DFT results

Formula  Symmetry  System  Method  Remark  Result
CuHgSeI  Pna21  -  r2SCAN+rVV10  -  shear modulus μ 12 GPa; tensile modulus 32 GPa
monoclinic Sc4SbTe4  No. 12  -  r2SCAN+rVV10  -  heat of formation -1.38 eV per atom
tetragonal VNiLiO4  No. 91  temperature: 300  Boltzmann equation in PET-OMat, on a structure that the potential relaxed and DFT didn't  without scattering by spins  κ_L along b at 300 K (BTE, MLIP) 4.11 W/(m·K); κ_L,c(300 K) from MLIP + phonon BTE 4.44 W/(m·K)
orthorhombic Bi4Ca3  No. 63  (010) surface plane  DFT-r2SCAN  -  surface energy per unit area 0.40 J m⁻²